First-principles data

## δ′-strontium metasilicate, substitutional lithium on the strontium site (Li_Sr), site 4e at 0.22 0.1 0.13
r2SCAN with HSE06 band edges results
remark: further charges may be stable
ε(0/-1) − E_v: 1.59 eV
E_c − ε(0/-1): 4.92 eV

## Li2(OH)I (Pnma), Ho on Li's site
HSE06 results
remark: 4f levels left out
ε(+2/+1) − E_v: 3.51 eV
E_c − ε(+2/+1): 1.94 eV
ε(+1/0) − E_v: 4.52 eV
E_c − ε(+1/0): 0.93 eV
ε(0/-1) − E_v: 5.23 eV
E_c − ε(0/-1): 0.22 eV

## tetragonal BaTiO3 (P4mm), B on O's site, site 2c at 0.5 0 0.52
DD-RSH-CAM results
remark: By its imaginary polar vibration the perfect crystal would distort at 0 K, and these numbers are for the undistorted form
ε(-2/-3) − E_v: 4.12 eV
E_c − ε(-2/-3): 0.22 eV

## clinoenstatite (MgSiO3) (P21/c), O vacancy, site 4e at 0.39 0.22 0.51
DD-RSH-CAM results
remark: further charges may be stable
ε(+2/0) − E_v: 5.24 eV
E_c − ε(+2/0): 4.07 eV
ε(0/-1) − E_v: 8.42 eV
E_c − ε(0/-1): 0.89 eV
ε(-1/-2) − E_v: 8.63 eV
E_c − ε(-1/-2): 0.69 eV

## baddeleyite-type hafnium oxide, tin-lanthanum pair (Sn_Hf–La_Hf)
HSE06 results
remark: the host may rearrange around La_Hf–Sn_Hf(+1)
ε(+2/+1) − E_v: 0.22 eV
E_c − ε(+2/+1): 5.47 eV
ε(+1/0) − E_v: 0.31 eV
E_c − ε(+1/0): 5.37 eV

## Cu2ZnSnS4 (Pmn21), Sb on Sn's site
HSE06 results
ε(+1/0) − E_v: 0.53 eV
E_c − ε(+1/0): 0.69 eV
ε(0/-1) − E_v: 0.61 eV
E_c − ε(0/-1): 0.61 eV

## alpha-strontium phosphate (R3̄m), substitutional lithium on the strontium site (Li_Sr), site 6c at 0 0 0.21
DD-RSH-CAM results
remark: further charges may be stable
ε(0/-1) − E_v: 2.02 eV
E_c − ε(0/-1): 7.56 eV

## wurtzite GaN (P63mc), As on N's site next to Mg on Ga's site
r2SCAN results
remark: As_N–Mg_Ga(+3) has rearranged away from the named sites; As_N–Mg_Ga can rearrange into a lower defect
ε(+3/0) − E_v: -0.17 eV